Computed values

formula; space group; functional; bulk modulus B [GPa]; measured
LiSn₃BiTe₅; R3m; PET-OMAD-S (machine-learned potential); 33; -
Mg5ZnGe3O12; P1; rigid-ion Morse (force field); 108; -
Ba2MgF6; P-3m1; PBEsol; 78; -
ordered NbW₁.₅Mo₀.₅C₃; Pmm2; PET-OMat-S (machine-learned potential); 334; -
HgB₂SnO₆; R-3; PBEsol; 139; -
K2PdF3Br; Amm2; SevenNet-l3i5 (machine-learned potential); 17; -
Sc4Zr5; I4/mmm; PET-OMAD-S (machine-learned potential); 65; -
tetragonal H₄NI; -; rev-vdW-DF2; 12; H4NI (8-coordinate, Pm-3m): bulk modulus 18.8 GPa (8-coordinate polymorph)
Li₃NbO₄ (lithium orthoniobate); Pmn2₁; PBEsol; 58; -
PbBrI; P-62m; AM05; 36; -
ZrPtPdIn; F-43m; PBEsol; 170; -
ordered Ga₀.₆Al₀.₄P₀.₂As₀.₈; Cm; PET-MAD-S 1.6 (machine-learned potential); 68; -
TaV₂Ir₃Rh₃Co₃; P-1; r²SCAN; 297; -
Cd₂TaNbO₇; Cm; SevenNet-0 (machine-learned potential); 87; -
RbNaTlBi; R3m; PBEsol; 14; -
SrAg₂SbAs; P4/nmm; PBEsol; 67; -